Simulation summary

When rhombohedral ordered Cd$_{0.5}$Zn$_{0.5}$Se$_{0.25}$Te$_{0.75}$(11$\bar{2}$0) (#160) (t$_{film}$ = 11.1 Å) is calculated with DFT-PBE, the γ$_{surf}$ is 0.2 J/m^2.

When the (100) surface of Li2Sn5 (P4/mbm) (5.1 Å film) is calculated with PBE+D3(BJ), the γ$_{surf}$ is 0.7 J/m^2.

We ran DFT-PBEsol on the (10$\bar{1}$0) surface plane of trigonal dichromium carbide (Cr$_2$C) (#164) (t$_{film}$ = 9.7 Å) (remark: doubtful) and found that its γ$_{surf}$ is 3.4 J/m^2.

When zinc blende cobalt mononitride(110) (t$_{film}$ = 6.0 Å) is calculated with PW91 (remark: doubtful: it includes the strain energy of another functional's geometry), the γ$_{surf}$ is 1.3 J/m^2.

When the (001) surface plane of titanium nitride (TiN) (t$_{film}$ = 4.2 Å) is calculated with LDA (VWN) (remark: doubtful: it includes the strain energy of another functional's geometry), the γ$_{surf}$ is 1.9 J/m^2.

We ran PET-OMat-S (machine-learned potential) on the (001) surface of B20 CoGe (P213) (6.9 Å film) and found that its γ$_{surf}$ is 1.3 J/m^2.

We ran DFT-r2SCAN on tetragonal Ca$_4$Bi$_2$O(100) (#139) (t$_{film}$ = 9.4 Å) and found that its γ$_{surf}$ is 0.9 J/m^2.

We ran DFT-PBEsol on the (001) surface plane of monoclinic platinum diarsenide (PtAs$_2$) (#12) (t$_{film}$ = 5.5 Å) and found that its γ$_{surf}$ is 0.4 J/m^2.